First-principles data

rutile SnO2 [P4_2/mnm, tetragonal], point defect Os_{Sn}, spin magnetic moments of 1 and 0 μB in charge states +3 and +2, respectively by HSE06 (remark: such values missed their lab check) → relaxation energy (charge +3, from the geometry of charge +2) 0.72 eV, Huang Rhys factor (charge +3, from the geometry of charge +2) 19, effective phonon energy (charge +3, along the +3/+2 configuration coordinate) 30 meV, relaxation energy (charge +2, from the geometry of charge +3) 0.76 eV, Huang Rhys factor (charge +2, from the geometry of charge +3) 19, effective phonon energy (charge +2, along the +3/+2 configuration coordinate) 31 meV
antiparallel bilayer of GaSe-type AlSe on GaSe in AbbA CbbC stacking, stacking sequence read from the bottom up, capital letters denote anions, lattice-matched by strain by HSE06 on r2SCAN+rVV10 geometries (remark: not checked against measurements) → calculated band gap 2.29 eV
amorphous Ga2O3, O atom (bonded to 3 Ga; 2.48 Å from the defect) at an O vacancy (charge +2; the missing O was bonded to 3 Ga; nearest metals Ga at 2.1 Å, Ga at 2.1 Å, Ga at 2.2 Å, Ga at 3.1 Å and Ga at 3.1 Å) by LAK on r2SCAN geometries (remark: such values missed their lab check; a learned potential made the glass) → quadrupole coupling C_Q of ¹⁷O 5.44 MHz
transition state of the gas-phase ligand exchange Ni(tmeda)Cl2 + SiH2I2 → Ni(tmeda)ClI + SiH2ClI, triplet path; tmeda: tetramethylethylenediamine by ωB97X-D3(BJ) → Si-Cl distance (forming bond) 2.24 Å, Si-Cl Mayer bond order (forming bond) 0.80
a-InGaZnO (In:Ga:Zn = 5:1:3), O atom (bonded to 2 In and 1 Zn; 2.95 Å from the defect) at an O vacancy (charge +2; the missing O was bonded to 1 In and 3 Zn; nearest metals Zn at 2.2 Å, In at 2.2 Å, Zn at 2.3 Å, Zn at 2.3 Å and In at 2.8 Å) by r2SCAN (remark: not checked against measurements; a learned potential made the glass; without the cell's charged background, about 0.2 eV higher per unit of positive charge; with the core hole its sign may differ) → initial-state O 1s binding-energy shift (relative to its element's mean in the defect-free film) 0.05 eV, initial-state O 1s binding-energy shift (relative to the same atom without the defect) 0.43 eV
IrF6 adsorbed on Al/Ir-terminated IrAl(110) precovered with 3.9 Al per nm², 1.02 nm² cell by RPBE//rev-vdW-DF2 (remark: the same calculation in rev-vdW-DF2 missed its lab check on clean surfaces; an adsorbed state may be short-lived; it may split as it lands) → adsorption energy (negative if bound) -6.75 eV
ZrAl3(110) slab [I4/mmm, tetragonal], D023 structure, 17.0 Å slab, relaxed in the 1×1 cell, a cut that shares one atomic plane's atoms between the two sides, with Al outermost on both sides by r2SCAN (remark: r2SCAN probably overstates the clean faces' magnetism) → work function 3.99 eV; vs measured: ZrAl3 (phase not stated): work function = 3.31 eV (1400 K, approximate)
initially unpassivated molybdenum (100) surface with hydrogen adsorbed to an areal density of 10.1 atoms/nm², surface unit cell of 0.79 nm² by r2SCAN+rVV10 (remark: r2SCAN+rVV10's magnetism here may be an artefact; this method missed its lab check on level shifts) → work function 4.82 eV, change in work function from the unmodified surface 0.67 eV
SiH3 adsorbed on Si-terminated C54-TiSi2(111) precovered with 5.9 I per nm², 1.36 nm² cell by r2SCAN+rVV10//rev-vdW-DF2 (remark: the same calculation in rev-vdW-DF2 missed its lab check on clean surfaces; the surface itself rearranges; the layer has a lower arrangement that the search missed) → formation energy (against SiH4(g) and H2(g)) -0.34 eV, change in adsorption energy from the clean surface (positive if weaker) 0.09 eV
HfZrO4 [Pc, monoclinic], Ga_{Hf}-Ti_{Hf} associate, polar orthorhombic phase, Hf and Zr in alternate (001) planes, charge 0, spin 1/2, about C1 symmetry, nucleus: Zr with 7 O at 2.03 to 2.29 Å, 3.53 Å from the atom with the most spin by PBEsol on HSE06 geometries (remark: hardly checked against measurements for such a metal; a lower, rearranged state exists; the isotropic part lacks core polarization) → axial ⁹¹Zr hyperfine coupling b (A∥ = a + 2b) -0.52 MHz
P diffusion along the Σ5 (210)[001] symmetric tilt grain boundary in fcc Ir by r2SCAN (remark: this method missed its lab check) → activation energy including any defect formation (along [001]) 1.74 eV, activation energy including any defect formation (along [1-20]) 2.05 eV, activation energy in the easiest direction minus the bulk's -0.39 eV, activation energy in the easiest direction minus the bulk's, plus the segregation energy -2.56 eV
surface reaction Ti(NH2)(HI)I2_ads → Ti(NH2)I2_ads + HI_ads at the N/Ti-terminated (100) surface of TiN by RPBE//rev-vdW-DF2 (remark: a bond is so stretched that an adsorbate may be little more than its pieces; no saddle was found on the path; the top lies below the separated reactants or products) → energy of the proposed path's top above the adsorbed reactant -0.08 eV
CNH2* → NH2* + C* on Co/Si-terminated CoSi2(110) by rev-vdW-DF2 (remark: not checked against measurements) → reaction energy (each species adsorbed separately) -0.33 eV
Re [P6_3/mmc, hexagonal], freestanding 1.78 nm thick membrane with (0001) surface orientation, made, 8-atomic-layer-thick film by r2SCAN → relaxed interlayer spacing (layers 1 and 2 from the top) 2.081 Å, relaxed interlayer spacing (layers 2 and 3 from the top) 2.327 Å, relaxed interlayer spacing (layers 3 and 4 from the top) 2.152 Å
bare (-111) surface of monoclinic HfO2, etch step *HfBr + HBr(g) → *HfBr-Br + H (on 1 O), where Br is shared with Hf (HBr splitting its H-Br bond; once the site has reacted with 1 HBr), surface unit cell of 1.31 nm² by RPBE//r2SCAN+rVV10 (remark: not checked against measurements; the product isn't quite the equation's; the saddle may be that of another motion) → reverse barrier (from an intermediate) 0.55 eV
GaF3(01-12) with a single extra GaF3 formula unit, reaction Ga(OCH3)2* + F* + Si(CH3)3(OCH3)(g) → Ga(OCH3)3* + SiF(CH3)3(g) at the added Ga atom (originally bonded to 6 F), surface unit cell of 2.01 nm² by RPBE//r2SCAN+rVV10 (remark: not checked against measurements) → reaction energy of the ligand's uptake -0.40 eV